Simulation summary

tetragonal Ir-Rh compound Ir4Rh (space group #87), (110) face, 12.8 Å film by HSE -> workfunction 5.07 eV